Calculated properties

crystal; case; method; remark; intensity-weighted mean harmonic frequency [1/cm]
SiO₂(101) (α-cristobalite, 4.9 single silanols/nm²); "band of the bend of OH bonded to Ta (mixed with the motion of the slab's own bonds; the 2nd highest in wavenumber of 3 such; 3 modes per cell) at the reacting site before the step Ta-O-H* + HfCl4 → Ta-O-HfCl3* + HCl (earlier: TaCl5 binds at O-H and loses Cl as HCl, then H2O replaces the grafted group's Cl with OH, releasing HCl (four times)), simulation cell of 1.6 nm²"; DFT-PBEsol; "such values missed their lab check in r2SCAN+rVV10; less sure, as it couples to atoms that were held"; 741